DFT-LDA gives ordered GaAs0.75P0.25 [P-43m] a mixing energy relative to GaAs and GaP in the F-43m structure of 5.964 meV atom⁻¹.